DFT results

fluorinated wurtzite ZnO(0001), with 5.6 bridging F per nm², surface Zn atom (bonded to 3 O and F; 1.2 Å below the adsorbate-free surface's top heavy atom; one of 4 alike) beside reacted acetic acid (split into C2H3O2 (on Zn) and H (on F)), coverage 0.92 per nm² by PBEsol ΔSCF on r²SCAN+rVV10 geometries (remark: its lab check passed, but had no case like this; the slab has an unscreened polarization field; the slab's own field lowers the top's lines by roughly 0.2 eV against the substrate's; its calibration, in a metal, may not carry over; other products may be lower) -> binding energy Eb of the zinc 2p3/2 level with respect to the vacuum level of the surface without adsorbates (calibrated to one measured line) 1027.09 eV